formula	symmetry	functional	result
Mg2TiSiN4	Pmn2_1, orthorhombic	DFT-r2SCAN	electron DOS effective mass 1.6 m₀; conduction band effective density of states N_c at room temperature 5.1e+19 per cm³; energy separation to the next conduction band 0.15 eV; m_h* 1.7 m₀; density-of-states mass m_d* for holes 3.1 m₀; 300 K effective density of valence-band states N_V 1.4e+20 per cm³
Sm3BiO7	Cmcm	DFT-r2SCAN	electron DOS effective mass 0.68 m₀; conduction band effective density of states N_c at room temperature 1.4e+19 per cm³; energy separation to the next conduction band 1.04 eV; m_h* 1.9 m₀; density-of-states mass m_d* for holes 2.4 m₀; 300 K effective density of valence-band states N_V 9.3e+19 per cm³
C14H11NO4S	P-1, triclinic	r²SCAN+rVV10	electron DOS effective mass 7.3 m₀; conduction band effective density of states N_c at room temperature 4.9e+20 per cm³; energy separation to the next conduction band 0.19 eV; m_h* 20 m₀; density-of-states mass m_d* for holes 13 m₀; 300 K effective density of valence-band states N_V 1.2e+21 per cm³
PbMnCl5	C2/c, monoclinic	r²SCAN+U+rVV10	electron DOS effective mass 7.9 m₀; conduction band effective density of states N_c at room temperature 5.6e+20 per cm³; energy separation to the next conduction band of the same spin 2.19 eV; m_h* 1.3 m₀; density-of-states mass m_d* for holes 1.4 m₀; 300 K effective density of valence-band states N_V 4.4e+19 per cm³
orthorhombic perovskite CdHfO3	-	DFT-r2SCAN	electron DOS effective mass 0.34 m₀; conduction band effective density of states N_c at room temperature 5e+18 per cm³; energy separation to the next conduction band 2.02 eV; m_h* 3.6 m₀; density-of-states mass m_d* for holes 7.7 m₀; 300 K effective density of valence-band states N_V 5.4e+20 per cm³
BaCdGa4O8	Imm2, orthorhombic	DFT-r2SCAN	electron DOS effective mass 0.31 m₀; conduction band effective density of states N_c at room temperature 4.4e+18 per cm³; energy separation to the next conduction band 3.78 eV; m_h* 2.3 m₀; density-of-states mass m_d* for holes 4.6 m₀; 300 K effective density of valence-band states N_V 2.5e+20 per cm³
Gd2GeAt2	P-3m1	r²SCAN+rVV10	electron DOS effective mass 1.3 m₀; conduction band effective density of states N_c at room temperature 3.7e+19 per cm³; energy separation to the next conduction band of the same spin 1.31 eV; m_h* 0.92 m₀; density-of-states mass m_d* for holes 1.8 m₀; 300 K effective density of valence-band states N_V 5.9e+19 per cm³
UBr2F	R3m, rhombohedral	r²SCAN+rVV10	electron DOS effective mass 0.62 m₀; conduction band effective density of states N_c at room temperature 1.2e+19 per cm³; energy separation to the next conduction band of the same spin 0.27 eV; E_CBM(opposite spin) − E_CBM 0.71 eV; m_h* 29 m₀; density-of-states mass m_d* for holes 16 m₀
C8H20NiO8	P-1, triclinic	r²SCAN+rVV10	electron DOS effective mass 16 m₀; conduction band effective density of states N_c at room temperature 1.6e+21 per cm³; energy separation to the next conduction band of the same spin 0.12 eV; density-of-states mass m_d* for holes 16 m₀; 300 K effective density of valence-band states N_V 1.7e+21 per cm³; spacing between the uppermost valence band and the next one of like spin 0.03 eV
ReNCl4	I4, tetragonal	r²SCAN+rVV10	electron DOS effective mass 2.2 m₀; conduction band effective density of states N_c at room temperature 8.1e+19 per cm³; energy separation to the next conduction band 1.78 eV; m_h* 2.0 m₀; density-of-states mass m_d* for holes 5.2 m₀; 300 K effective density of valence-band states N_V 3e+20 per cm³
Li14Mn2S9	P-3, trigonal	DFT-r2SCAN	electron DOS effective mass 1.4 m₀; conduction band effective density of states N_c at room temperature 4.1e+19 per cm³; energy separation to the next conduction band of the same spin 0.08 eV; m_h* 3.3 m₀; density-of-states mass m_d* for holes 6.0 m₀; 300 K effective density of valence-band states N_V 3.7e+20 per cm³
Li2CeMoF8	P-1, triclinic	r²SCAN+U	electron DOS effective mass 38 m₀; conduction band effective density of states N_c at room temperature 5.9e+21 per cm³; energy separation to the next conduction band of the same spin 0.10 eV; density-of-states mass m_d* for holes 31 m₀; 300 K effective density of valence-band states N_V 4.4e+21 per cm³; spacing between the uppermost valence band and the next one of like spin 1.38 eV
HfSnO3	R-3, rhombohedral	r²SCAN+rVV10	electron DOS effective mass 4.2 m₀; conduction band effective density of states N_c at room temperature 2.2e+20 per cm³; energy separation to the next conduction band 0.32 eV; m_h* 0.57 m₀; density-of-states mass m_d* for holes 0.56 m₀; 300 K effective density of valence-band states N_V 1.1e+19 per cm³
Cs2VCl4F2	C2/m, monoclinic	r²SCAN+U+rVV10	electron DOS effective mass 14 m₀; conduction band effective density of states N_c at room temperature 1.3e+21 per cm³; energy separation to the next conduction band of the same spin 0.01 eV; m_h* 19 m₀; density-of-states mass m_d* for holes 11 m₀; 300 K effective density of valence-band states N_V 9.6e+20 per cm³
K3InSb2	Ibam, orthorhombic	r²SCAN+rVV10	electron DOS effective mass 1.0 m₀; conduction band effective density of states N_c at room temperature 2.6e+19 per cm³; energy separation to the next conduction band 0.46 eV; m_h* 3.0 m₀; density-of-states mass m_d* for holes 7.9 m₀; 300 K effective density of valence-band states N_V 5.6e+20 per cm³
Ca2MnN3	C2/c, monoclinic	DFT-r2SCAN	electron DOS effective mass 1.9 m₀; conduction band effective density of states N_c at room temperature 6.5e+19 per cm³; energy separation to the next conduction band of the same spin 0.07 eV; m_h* 2.6 m₀; density-of-states mass m_d* for holes 2.9 m₀; 300 K effective density of valence-band states N_V 1.3e+20 per cm³
Cs3Sm3NpS8	R-3m, rhombohedral	r²SCAN+rVV10	electron DOS effective mass 6.3 m₀; conduction band effective density of states N_c at room temperature 3.9e+20 per cm³; energy separation to the next conduction band of the same spin 0.06 eV; m_h* 7.4 m₀; density-of-states mass m_d* for holes 5.5 m₀; 300 K effective density of valence-band states N_V 3.2e+20 per cm³
Li4SnS4	Pnma	DFT-r2SCAN	electron DOS effective mass 2.1 m₀; conduction band effective density of states N_c at room temperature 7.7e+19 per cm³; energy separation to the next conduction band 0.00 eV; m_h* 1.2 m₀; density-of-states mass m_d* for holes 1.6 m₀; 300 K effective density of valence-band states N_V 5e+19 per cm³
monazite-type AmPO4	-	DFT-r2SCAN	electron DOS effective mass 15 m₀; conduction band effective density of states N_c at room temperature 1.5e+21 per cm³; energy separation to the next conduction band of the same spin 0.00 eV; E_CBM(opposite spin) − E_CBM 2.59 eV; m_h* 15 m₀; density-of-states mass m_d* for holes 9.5 m₀
Ra(BF4)2	C2/m	DFT-r2SCAN	electron DOS effective mass 0.58 m₀; conduction band effective density of states N_c at room temperature 1.1e+19 per cm³; energy separation to the next conduction band 1.07 eV; m_h* 17 m₀; density-of-states mass m_d* for holes 17 m₀; 300 K effective density of valence-band states N_V 1.8e+21 per cm³
monoclinic Li2TiO3	-	DFT-r2SCAN	electron DOS effective mass 3.8 m₀; conduction band effective density of states N_c at room temperature 1.9e+20 per cm³; energy separation to the next conduction band 0.08 eV; m_h* 2.0 m₀; density-of-states mass m_d* for holes 6.1 m₀; 300 K effective density of valence-band states N_V 3.8e+20 per cm³
C22H36CdN6O10S4	P-1, triclinic	r²SCAN+rVV10	electron DOS effective mass 4.2 m₀; conduction band effective density of states N_c at room temperature 2.2e+20 per cm³; energy separation to the next conduction band 0.11 eV; m_h* 8.2 m₀; density-of-states mass m_d* for holes 6.5 m₀; 300 K effective density of valence-band states N_V 4.2e+20 per cm³
KLiBi2F8	P-1, triclinic	DFT-r2SCAN	electron DOS effective mass 0.65 m₀; conduction band effective density of states N_c at room temperature 1.3e+19 per cm³; energy separation to the next conduction band 1.53 eV; m_h* 5.4 m₀; density-of-states mass m_d* for holes 7.6 m₀; 300 K effective density of valence-band states N_V 5.2e+20 per cm³
K3NpF6	P2_1/c, monoclinic	DFT-r2SCAN	electron DOS effective mass 0.36 m₀; conduction band effective density of states N_c at room temperature 5.4e+18 per cm³; energy separation to the next conduction band of the same spin 0.37 eV; E_CBM(opposite spin) − E_CBM 0.13 eV; density-of-states mass m_d* for holes 30 m₀; 300 K effective density of valence-band states N_V 4.1e+21 per cm³